Computed values

r2SCAN run on V2AlC (P63/mmc), Zr migration by the vacancy mechanism, on Al's site, paired with a vacancy of Al finished: magnetic moment of Zr in the lowest-energy state = 0 Bohr magnetons, relaxation volume in the lowest-energy state = 6.9 Å³, d_min(Zr-V) in the lowest-energy configuration = 2.77 Å, d_min(Zr-Al) in the lowest-energy configuration = 2.92 Å
r2SCAN+rVV10//rev-vdW-DF2 run on N2H4(ads) → NH2NH(ads) + H(ads) on Mo(321) at a CO precoverage of 9.0 nm⁻², 1.11 nm² cell (remark: the same calculation in rev-vdW-DF2 missed its lab check on clean surfaces' barriers; the layer has a lower arrangement that the search missed; counts from the reactant's rearranged layer; the search may have missed a lower arrangement of the layer; any barrier to entering the layer is left out) finished: transition-state energy referenced to the vapour-phase reactant = -1.19 eV
HSE06 run on ordered Hf0.5Zr0.5O2 (Pc), pair made of a F atom occupying an O lattice site and a La atom occupying a Hf lattice site, polar orthorhombic phase, Hf and Zr in alternate (001) planes, charge -1, spin 1/2, on the O site with 1 Hf and 2 Zr at a mean 2.11 Å, about C1 symmetry finished: total net spin on fluorine atoms = 0.01 electrons, total net spin on hafnium atoms = 0.14 electrons, total net spin on lanthanum atoms = 0.00 electrons, total net spin on oxygen atoms = 0.31 electrons, total net spin on zirconium atoms = 0.53 electrons
HSE06 on r2SCAN geometries run on amorphous oxide of In and Ga in the atomic ratio 1:2, O atom (bonded to 1 In and 2 Ga; 3.49 Å from the defect) at interstitial H (charge -1; as H on metal; nearest metals In at 1.8 Å, In at 2.0 Å, Ga at 2.7 Å, Ga at 2.9 Å and Ga at 3.0 Å) (remark: such values missed their lab check; a learned potential made the glass; usually not the lowest form at this charge) finished: oxygen-17 quadrupolar coupling C_Q = -4.76 MHz
r2SCAN run on amorphous In-Ga-Zn oxide (In:Ga:Zn = 4:1:1), O atom (bonded to 2 In and 1 Ga; 3.76 Å from the defect) at interstitial H (charge +1; as a hydroxyl; nearest metals In at 2.5 Å, In at 2.5 Å, In at 2.8 Å, In at 3.0 Å and In at 3.3 Å) (remark: such values missed their lab check; a learned potential made the glass) finished: oxygen-17 quadrupolar coupling C_Q = 5.87 MHz, electric field gradient asymmetry parameter = 0.28
optB88-vdW//rev-vdW-DF2 run on decomposition of adsorbed Al(CH3CH(CH2)CH3)(Me-amd) to adsorbed Al(Me-amd) and adsorbed CH3CH(CH2)CH3 on the Al/Ru-terminated (110) surface of RuAl, Me-amd: N,N'-dimethylacetamidinate (remark: the same calculation in rev-vdW-DF2 missed its lab check) finished: reaction barrier measured from the adsorbed reactant = 0.39 eV
r2SCAN-D4//ωB97X-D3(BJ) run on product complex of the gas-phase ligand exchange Ru(CH2CHCH2)2(cod) + BH3 → RuH(CH2CHCH2)(cod) + BH2CH2CHCH2, singlet; cod: 1,5-cyclooctadiene (remark: not checked against measurements) finished: ΔH(298 K) relative to separated reactants = -101.4 kJ/mol
r2SCAN run on MgO, pair made of a N atom occupying an O lattice site and a Sc atom occupying a Mg lattice site, in its lowest form at each charge (remark: the pair may not be bound; one charge would lose its carrier to a band; not checked against measurements) finished: trap level Et − Ev (2+/+) = -0.20 eV, d(ET − EV)/dp, +2/+1 level = -18 meV/GPa, d[EC − ε(+2/+1)]/dP = 79 meV/GPa
HSE06 on r2SCAN geometries run on a-InGaZnO (In:Ga:Zn = 3:1:1), O atom (bonded to 4 In; 3.05 Å from the defect) at interstitial H (charge +1; as a hydroxyl; nearest metals In at 2.6 Å, In at 2.6 Å, In at 2.6 Å, Ga at 2.7 Å and In at 2.8 Å) (remark: such values missed their lab check; a learned potential made the glass; includes a lasting rearrangement of the glass) finished: oxygen-17 quadrupolar coupling C_Q = 1.99 MHz
HSE06 run on GaP, pair made of a Te atom occupying a P lattice site and the Ga vacancy, charge -1, spin 1/2, about Cs symmetry, nucleus: Ga with 4 P at 2.35 to 2.38 Å, 2.35 Å from the atom with the most spin, mean of 2 alike (remark: the isotropic part lacks core polarization) finished: ⁶⁹Ga principal hyperfine coupling constant (smallest in magnitude) = -46.0 MHz, ⁶⁹Ga principal hyperfine coupling constant (second largest in magnitude) = -52.3 MHz, gallium-69 hyperfine parameter along the principal axis of strongest coupling = -55.6 MHz
r2SCAN run on beta-Ga2O3, pair made of a Mg atom occupying a Ga lattice site and a Si atom occupying a Ga lattice site, charge 0, on the Ga site with 6 O at 1.94 to 2.07 Å and the Ga site with 4 O at 1.84 to 1.87 Å finished: atoms-in-molecules (AIM) charge of one oxygen atom 2.8 Å from the defect's center = -1.50 e, atoms-in-molecules (AIM) charge of one oxygen atom 2.9 Å from the defect's center = -1.51 e, atoms-in-molecules (AIM) charge of one oxygen atom 3.1 Å from the defect's center = -1.35 e, atoms-in-molecules (AIM) charge of one oxygen atom 3.2 Å from the defect's center = -1.35 e, atoms-in-molecules (AIM) charge of one oxygen atom 3.6 Å from the defect's center = -1.35 e, atoms-in-molecules (AIM) charge of one gallium atom 4.0 Å from the defect's center = 1.92 e
r2SCAN+rVV10 run on rutile-structured TiO2 with 2 lanthanum substituted for titanium and 1 missing oxygen atom per 16 formula units, lowest arrangement found, stress-free, space group P1 (remark: not checked against measurements; the rutile cell is partly reconstructed; the rutile cell can't hold a distortion that may lower it; another form of the cell is lower in this method) finished: maximum Ti displacement from the ideal position = 0.51 Å